PBEsol predicts that Y2BC3 (Imm2) (remark: doubtful: the cell and its end members may not have kept one structure) has a formation energy referenced to the P6/mmm phases of YB2 and YC2 of 186.9 meV atom⁻¹.